Simulation summary

Task: estimate the r2SCAN with semicore states result for a Ga atom (bonded to 4 O at 1.82 to 1.88 Å) in non-crystalline Ga-Zn oxide of metal composition Ga:Zn = 1:5 (defect-free, quenched sample 5) (remark: such values missed their lab check; a learned potential made the glass).
Answer: C_Q(⁷¹Ga) 12.2 MHz

Q: What does HSE06-D3(BJ)//r2SCAN+rVV10 give for the reaction N-H* + Sn(tBu)(NMe2)3 → N-Sn(tBu)(NMe2)2* + HNMe2 (first ligand exchange) on β-Si3N4(0001) with 6.0 NH2 and 6.0 NH per nm² (1.50 nm² cell)?
A: The theoretical band gap of the thin slab before the reaction step (surface states included) is 4.14 eV, the highest occupied level of the slab relative to the vacuum level before the reaction is -4.86 eV, the vacuum-referenced LUMO level of the slab prior to the reaction is -0.73 eV, the theoretical thin-slab band gap including surface states at the transition state is 3.91 eV, the theoretical thin-slab band gap including surface states after the reaction and removal of any gaseous product is 4.03 eV and the position of the slab's highest filled level on the vacuum scale following the reaction and release of any volatile product is -4.85 eV.

Q: What does LAK on r2SCAN geometries give for heavily germanium-doped GaP (F-43m, 1.5×10²¹ dopant atoms/cm³ on 6.25% of the phosphorus sites) (periodic array of neutral dopants, at the undoped r2SCAN lattice, no spin-orbit coupling) (remark: not checked against measurements; the mass is rough, as the band is strongly mixed)?
A: The Fermi-surface band velocity as a fraction of the undoped band's, corrected for folding by the dopant superlattice is 1.02.

Q: What does PBE0-D3(BJ)/SMD//B3LYP-D4 with no outer waters give for the aqueous conversion of [Ce(C5H7O2)(H2O)6]³⁺ (square antiprismatic, singlet, ligand bound by 2 carbonyl O) to [Ce(C5H7O2)(H2O)7]³⁺ (capped square antiprismatic, singlet, ligand bound by 2 carbonyl O) (balanced by liquid water; ligand, in any protonation state: acetylacetonate) (remark: not checked against measurements)?
A: The ΔG⦵ at 25 °C is 6.2 kJ/mol.

Task: estimate the HSE06 (partly with r2SCAN force constants) + T-matrix and Boltzmann transport result for the Ru_C defect in 4H-silicon carbide (4H polytype, quasi-cubic (k) C site, neutral, 1e20 defects/cm³, averaged over directions) (remark: the same calculation in r2SCAN missed its lab check; from a small supercell, whose images affect the defect strongly; rough, as it relaxed to another structure than r2SCAN's; that move may be an artifact of one k-point).
Answer: phonon thermal conductivity at 300 K with the defect's mass mismatch but unchanged force constants 176 W m⁻¹ K⁻¹ and lattice thermal conductivity at 300 K with defect scattering from force-constant changes only 235 W m⁻¹ K⁻¹

Task: estimate the RPBE result for a single Au adatom on W(110) under 1.5% of biaxial compression (remark: not checked against measurements).
Answer: hopping diffusion barrier E_hop along the lowest-barrier direction 0.188 eV

Q: What does BEEF-vdW on rev-vdW-DF2 geometries give for an ordered monolayer of the amine C12H27N (R-NH2 → RNH2*, R = dodecyl) on bare Ag(111) (4.63 molecules per nm², 1 per cell) (remark: this kind of calculation missed its lab check; such changes were mostly too negative)?
A: The work function change upon coating is -2.36 eV.

Q: What does rev-vdW-DF2 give for the reaction RuCl2(CO)3* + H* → RuCl(CO)3* + HCl* on Ru(0001) precovered with 9.8 H per nm² (1.02 nm² cell) (remark: the barrier may be too high, as the path starts above the reactants' lowest state; the barrier may be too low, as DFT didn't follow the whole path; DFT didn't follow the whole path)?
A: The Ru-Cl bond length in the transition state (breaking bond) is 2.62 Å, the Cl-H separation at the saddle point for the nascent bond is 1.47 Å, the absolute value of the transition-state imaginary frequency, frozen slab is 76 cm^-1, the net QTAIM charge on the adsorbate in the transition state is -0.55 e and the ΔZPE‡ (forward) is -0.07 eV.

Q: What does LAK on r2SCAN geometries give for an H atom (neighbours Ga at 1.65 Å (which has 5 O), Ga at 1.87 Å (5 O); nearest O at 2.40 and 2.52 Å) at interstitial H (charge -1; as H on metal; nearest metals Ga at 1.7 Å, Ga at 1.9 Å, In at 3.3 Å, Ga at 3.4 Å and Ga at 3.4 Å) in non-crystalline In-Ga oxide of metal composition In:Ga = 1:2 (remark: such values missed their lab check, which had only other elements; a learned potential made the glass; usually not the lowest form at this charge)?
A: The ²H C_Q is 0.063 MHz and the electric-field-gradient (EFG) asymmetry η is 0.40.

Task: estimate the ωB97M-V/SMD//B3LYP-D4 result for the first transition state in the aqueous cleavage of the Si-Si bond of Si(OH)3-SiH2PH2 (a cluster model of phosphorus-doped silicon) by HF2⁻ (3 further explicit waters, etchant at 1 mol/L, associative path; at this point: Si-F forms and H transfer).
Answer: Wiberg bond order (WBO) of the silicon–silicon bond to the leaving group 0.88, IAO partial charge of the central Si 1.54 e, net atomic charge of the leaving Si from IAO population analysis 0.30 e and Wiberg bond index of the forming Si–F bond 0.18

Q: What does LAK on r2SCAN geometries give for an O atom (bonded to 4 In; 3.25 Å from the defect) at interstitial H (charge -1; as H on metal; nearest metals In at 1.8 Å, In at 2.0 Å, Zn at 2.9 Å, Zn at 3.1 Å and In at 3.4 Å) in amorphous In-Zn oxide (In:Zn = 2:1) (remark: such values missed their lab check; a learned potential made the glass; usually not the lowest form at this charge; the sign means little, as η is near 1)?
A: The NQCC C_Q for ¹⁷O is -2.16 MHz.

Task: estimate the LDA result for t-Hf0.5Zr0.5O2:Eu (P42/nmc) with 12.5% Eu on the cation sublattice and 3.12% charge-compensating V_O on the O sublattice (stress-free, one quasi-random Hf14Zr14Eu4O62 cell) (remark: not checked against measurements; the tetragonal cell is distorted, and is tetragonal only on average; nearer to cubic than to tetragonal).
Answer: mean electronic dielectric constant 5.26

Task: estimate the r²SCAN result for Ti diffusion along the Σ9 (114)[1-10] STGB in bcc Mo (remark: this method missed its lab check).
Answer: energy of substitutional Ti above the most favourable Ti configuration there 0.00 eV, energy of the Ti_Mo–v_Mo pair above the most favourable Ti configuration there 1.53 eV and energy of the Ti interstitial/interstitialcy relative to the lowest-energy Ti configuration there 1.49 eV

Q: What does ωB97M-V//r2SCAN+rVV10 give for the etch step COF2(g) → COF (on 1 As) + F (on 1 In) (COF2 breaking its C-F bond) on clean InAs(110) surface (1.57 nm² cell) (remark: not checked against measurements)?
A: The adsorption energy of the reactant in the initial state, negative when bound is -0.51 eV and the ΔE from the separated reactants to the product is -0.99 eV.

Q: What does r2SCAN ΔSCF on r2SCAN+rVV10 geometries give for an O atom (in C4H10AlO; bonded to C and Al, and to Pt of the surface) of the adsorbed product of the step AlMe2(OiPr) → AlMe(OiPr)* + Me* on adsorbate-free Pt(111) (coverage 0.94 per nm²) (remark: its lab check passed, but had no case like this; the program warned about the relaxation's electronic state; the product may have lower forms)?
A: The O 1s core-level binding energy relative to EF (calibrated against one experimental peak) is 530.51 eV.

Q: What does r2SCAN-D4//ωB97X-D3(BJ) give for the gas-phase reaction MoOCl3 + N2H4 → MoO(NH2NH)Cl2 + HCl (remark: the same calculation in ωB97M-V missed its lab check on transition metals' reaction enthalpies)?
A: The heat of reaction ΔH at 298 K is -26.7 kJ/mol.

Task: estimate the ωB97M-V/SMD//B3LYP-D4 with 12 explicit outer waters result for the aqueous-phase ligand substitution step [Ge(C2H4NO2)(OH)5]²⁻ + C2H5NO2 ⇄ [Ge(C2H4NO2)2(OH)4]²⁻ + H2O (ligand, in any protonation state: glycinate) (remark: not checked against measurements, and ωB97M-V/SMD's mean absolute error on binding constants is 2.5 log units).
Answer: log K value for the reaction at 25 °C -2.0 and ΔG°_rxn(25 °C) 11.7 kJ/mol

Q: What does HSE give for N_O-Cu_i in α-alumina [R-3c, #167] (charge -1, spin 1/2, about C1 symmetry, nucleus: O with 4 Al at 1.81 to 2.08 Å and 1 Cu at 2.29 Å, 2.08 Å from the atom with the most spin) (remark: this charge is never the stable one)?
A: The atomic p spin population ρp (PAW sphere) is 0.061 electrons.

Q: What does HISS give for the Sr_Zr defect in baddeleyite (zirconia) (net spin 2 μB at charge +2 and 1 μB at charge +1, in a metastable form at charge +1) (remark: the same atoms are lower as another defect)?
A: The configuration-coordinate difference ΔQ between the q = +2 and q = +1 equilibrium geometries is 2.87 amu^½ Å and the largest atom displacement on changing charge state, +2/+1 is 0.19 Å.

Task: estimate the r2SCAN-D4/SMD//B3LYP-D4 with no outer waters result for the aqueous conversion of [Y(C2O4)2(H2O)4]⁻ (dodecahedral, singlet, ligand bound by 4 carboxyl O) to [Y(C2O4)2(H2O)3]⁻ (pentagonal bipyramidal, singlet, ligand bound by 4 carboxyl O) (balanced by liquid water; ligand, in any protonation state: oxalate) (remark: not checked against measurements).
Answer: ΔG⦵ at 25 °C 8.9 kJ/mol

Task: estimate the r²SCAN result for In diffusing along the Σ11 (113)[1-10] STGB of fcc Ir (remark: this method missed its lab check).
Answer: energy of substitutional In above the most favourable In configuration there 0.00 eV and energy of the In_Ir–v_Ir pair above the most favourable In configuration there 0.58 eV

Task: estimate the GGA-PBEsol result for the gallium impurity atom on the (100) facet of copper [Fm-3m, #225] (unreconstructed, with the step along [011], on the vicinal (9 -1 1) surface with terraces 11.4 Å wide, one Ga per 7.6 Å of step, with Ga in place of a top-layer Cu atom in the terrace's middle) (remark: converged only to about 0.04 eV).
Answer: work function minus that of the bare surface -0.02 eV

Q: What does B3LYP-D4/C-PCM with no outer waters give for [Sn(H3SiO4)2(H2O)2] in aqueous solution (seesaw, singlet, ligand bound by 2 O, protonated at O ×6; ligand, in any protonation state: silicate)?
A: The highest normal-mode frequency (harmonic) is 3824 cm^-1.

Task: estimate the r2SCAN on rescaled PBEsol geometries result for a free-standing 1.19 nm thick (0001) film of Co [P63/mmc] (6 atomic layers, with 9.6 O atoms/nm² adsorbed in an ordered layer on the top face, 300 K, current along [11-20]) (remark: not checked against measurements; for the clean film: a lower magnetic state may have been missed).
Answer: ballistic conductance relative to the clean film along the same crystal direction 0.733